formula	space group	theory	result
TlGdMo₂O₈	P3̄m1	r2SCAN	hole effective mass in the ab plane 9.3 m₀; m_h* along c 0.90 m₀
double perovskite strontium copper tellurate	-	r2SCAN shifted to the HSE06 gap	long-wavelength refractive index 1.96; high-frequency dielectric constant 3.83; index of refraction at 589 nm 2.01; Δn (long-wavelength limit) 0.057; optical anisotropy Δn (589 nm) 0.069; Abbe number (ν_d) 25